Within BLYP, La<sub>3</sub>LuCo<sub>2</sub>Sn<sub>5</sub> (space group No. 8) (remark: doubtful: it includes the strain energy of another functional's geometry) is found to have an excess enthalpy over a mechanical mixture of C2/m Lu<sub>4</sub>Co<sub>2</sub>Sn<sub>5</sub> and C2/m La<sub>4</sub>Co<sub>2</sub>Sn<sub>5</sub> of 16.52 meV per atom.